Calculated properties

compound & symmetry & system & functional & remark & result & experiment \\
\hline
ordered Ge0.75Si0.25 & C2/m & - & rev-vdW-DF2 & without LO-TO splitting & top zone-centre optical mode 439 cm-1 & - \\
InSe (indium monoselenide) & - & freestanding sheet, uniaxial ε = +4% along the shortest lattice translation & HSE06 hybrid DFT & - & calculated direct band gap 2.582 eV & - \\
10H-silicon carbide & P3m1 & - & DFT (PBEsol) & - & static k value 11 & SiC (hexagonal, P63mc): static permittivity = 10 (300 K) \\
Hf3N4Ru & R-3m & at the lattice parameters of Hf3NbN4 & DFT (PBE) & - & mean density of states in a window of roughly ±0.2 eV centred on E_F 0.215 states/eV per atom & - \\
Al5Tl2 & C2/m & - & DFT-LDA & - & mean density of states in a window of roughly ±0.2 eV centred on E_F 0.382 states/eV per atom & - \\
NiO (nickel(II) oxide) & P42/mmc & at the lattice parameters of PdO & PET-OMat-S (machine-learned potential) & - & C11 142.1 GPa; C12 -14.01 GPa; C13 -6.05 GPa; C33 203.0 GPa; C44 16.60 GPa & - \\
GdNiTl4 & Cmcm & - & PBE+U & - & volume 25 Å3/atom & - \\
Re4V & Fmmm & - & PET-OMAD-S (machine-learned potential) & - & ΔE_f 0.1 eV atom⁻¹ & - \\
GeN4Si2 & Cc & uniaxial ε_[100] = +1.6%, ε_⊥ = 0 & GFN1-xTB (tight binding) & - & calculated direct band gap 3.478 eV & - \\
O9Pb3SnTi2 & Pm & uniaxial ε_[010] = +1.6%, ε_⊥ = 0 & MACE-MPA-0 (machine-learned potential) & - & ΔE vs. the undeformed cell 1.877 meV per atom; axial stress under uniaxial loading (tensile positive) 2.513 GPa & - \\
In2S3 (indium(III) sulfide) & P61 & at the lattice parameters of In2Se3 & HSE06@PBE & - & calculated direct band gap 2.630 eV & unstrained In2S3 (β, I41/amd): smallest direct gap = 2.03 eV (300 K, optical) \\
Ge3Hf3N8 & P-6 & - & r2SCAN meta-GGA & - & calculated energy gap 2.0 eV & - \\
ordered Ge0.5Si0.5O2 & P-3m1 & at p = 2 GPa & PET-OMAD-S (machine-learned potential) & - & volume 19 Å3/atom & - \\
MoS8TaV2 & P-6m2 & (0001) in-plane biaxial strain of +1.5% & DFT (PBEsol) & - & total magnetic moment per atom 0.1 μB per atom & - \\
LaCuOS (lanthanum copper oxysulfide) & P4/nmm & - & PW91 & doubtful & electron effective mass m* 0.71 mₑ & - \\
CoGaInLa & Cmmm & - & vdW-DF & - & ΔE_f -0.3 eV atom⁻¹ & - \\